Calculated properties

| Formula | Symmetry | Functional | Total energy with respect to the P4/nmm structure [meV per atom] |
|---|---|---|---|
| LaSF | R-3m | PBEsol+D3(BJ) | 175.3 |